Computed values

Formula & Symmetry & Case & Method & Theoretical electronic band gap [eV] \\
\hline
Cd5Hg2STe6 & Cm & - & HSE & 0.99 \\
Br6MgV & R-3 & (0001) in-plane biaxial strain of +3%, no out-of-plane cell relaxation & GGA-PBEsol & 0.00 \\
BrI6Na & R-3m & - & DD-RSH-CAM & 2.33 \\
C4H4TlI3N2 & P-1 & -0.75% strain applied along the [010] axis & r2SCAN+D3(BJ) & 2.13 \\